| Formula | Symmetry | System | Theory | Remark | Result |
|---|---|---|---|---|---|
| Co | Fm-3m, No. 225 | B step (close-packed, with a triangular microfacet) on the (111) surface, unreconstructed, one layer high, from the vicinal (221) surface with terraces 7.1 Å wide | r²SCAN+rVV10 on rescaled PBEsol geometries | this method missed its lab check | step energy per repeat unit along the edge 439 meV; step energy per unit length 177.4 meV/Å |
| otherwise adsorbate-free Si(001)-(2×1) | - | reaction NH2* → NH* + H* (decomposition of an adsorbed fragment; the group's H moves to a surface Si atom that is two bonds from its site, and its N atom bonds to a surface Si atom that is bonded to its site) at the two atoms of one dimer (Si-NH2 and Si-H), 2.36 nm² cell | r²SCAN+rVV10 | - | ΔE_ZPE of the reaction -0.08 eV |
| freestanding HfO2 membrane with (110) faces and 8 cation layers, derived from the polar oIII polymorph (Pca2_1) | - | polar axis c, with 3 × (O replaced by NH) on each face per 36 Å² cell | r²SCAN+rVV10 | not checked against measurements | surface excess stress parallel to the cell edge of length 5.04 Å (positive values indicate tension) -4.00 N/m; surface stress σ_s perpendicular to the 5.04 Å cell vector (negative if compressive) 1.90 N/m |
| the gas-phase protolysis Ti(NH2)2CpCl + NH3 → Ti(NH2)3Cp + HCl | - | - | ωB97M-V//ωB97X-D3(BJ) | this method missed its lab check on activation energies; the saddle lies below the separated products; a lower saddle may exist | ΔH‡(298 K) relative to separated reactants on the singlet surface 92.2 kJ mol⁻¹ |
| wurtzite GaN | P63mc | F on N's site next to Mn on Ga's site, charge -1, spin 5/2, about C1 symmetry, nucleus: Ga with 3 N at 2.00 to 2.06 Å, 3.08 Å from the atom with the most spin | PBEsol on HSE06 geometries | the isotropic part lacks core polarization | A_iso(⁶⁹Ga) 1.51 MHz; anisotropic part (A∥ − a_iso)/2 of the ⁶⁹Ga hyperfine interaction 0.59 MHz |
| gaseous GeHF2 | - | name: difluorogermyl radical | binary-encounter-Bethe (BEB) theory on G0W0 levels//ωB97X-D3(BJ) | not checked against measurements | total ionization cross section at an incident electron energy of 12 eV 0.102 Å²; total ionization cross section at an incident electron energy of 15 eV 0.322 Å²; total ionization cross section at an incident electron energy of 20 eV 1.35 Å²; total ionization cross section at an incident electron energy of 30 eV 3.18 Å²; total ionization cross section at an incident electron energy of 50 eV 4.91 Å²; total ionization cross section at an incident electron energy of 70 eV 5.52 Å² |
| non-crystalline In-Zn oxide of metal composition In:Zn = 5:1 | - | In atom (with a share of the trapped electrons; neighbours O at 2.11, 2.17, 2.24, 2.26 and 2.34 Å; nearest metal In at 2.91 Å; 2.42 Å from the defect) at an O vacancy holding one H (charge -1; as H on metal; the missing O was bonded to 4 In; nearest metals In at 2.0 Å, In at 2.2 Å, In at 2.3 Å, In at 2.4 Å and Zn at 3.3 Å) | HSE06 ΔSCF on r²SCAN geometries | not checked against measurements; a learned potential made the glass; it may ionize in a larger cell; metals trap two of the electrons, and in HSE06 such forms are almost never as stable as charge +1; without the cell's charged background, about 0.2 eV higher per unit of positive charge | ΔBE(In 3d) relative to the In mean in the defect-free film -0.49 eV |
| IrAl3 | P6_3/mmc, No. 194 | Na3As-type structure, in tension along [10-10], other stresses relaxed | r²SCAN | - | dilatation at 1% applied strain in tension 0.3 %; dilatation at 2.5% applied strain in tension 0.8 %; dilatation at 5% applied strain in tension 1.8 %; dilatation at 7.5% applied strain in tension 3.0 %; dilatation at 10% applied strain in tension 4.5 %; dilatation at 12.5% applied strain in tension 5.9 % |
| surface dissociation step SiClI2* + * → SiClI* + I* on Co/Si-terminated CoSi2(110) | - | - | harmonic transition-state theory on rev-vdW-DF2 | this method missed its lab check on barriers; the saddle has no imaginary mode on a rigid slab | log10 k_f(200 °C) in s⁻¹ 11.2; log10 k_f(300 °C) in s⁻¹ 11.4; log10 k_f(400 °C) in s⁻¹ 11.5; common logarithm of the rate constant of the back reaction in s⁻¹ per site, at 300 °C and unit coverages 9.2 |
| reaction Ti(CH3CH(CH3)O)2* → Ti(CH3CH(CH2)O)(CH3CH(CH3)O)* + H* on Si/Ti-terminated Ti5Si3(0001) | - | - | rev-vdW-DF2 | this method missed its lab check; the program warned about an electronic state | E_a from the adsorbed reactant 0.53 eV |
| WSSe bilayer, AbA AbA stacked, layers Se-W-S (lower) and S-W-Se (upper) counted from the bottom | - | at +4% biaxial strain, sites lettered from the bottom, anions in capitals | HSE06-D3(BJ) on r²SCAN+rVV10 geometries | not checked against measurements; sensitive to the layer spacing, which this method didn't relax | energy relative to AbA BcB stacking 142.25 meV per unit cell |
| polar orthorhombic (Pca21) Hf0.25Zr0.75O2 with Si on 3.12% of the cation sites | - | stress-free, one quasi-random Zr24Hf7SiO64 cell, uniform polarization reversal with the polar and spacer layers swapping roles | GGA-PBEsol | not checked against measurements | total energy change on polarization reversal with the dopant configuration frozen 0.6 meV per formula unit; P_sp (half the switching charge along c) 49.0 μC cm⁻² |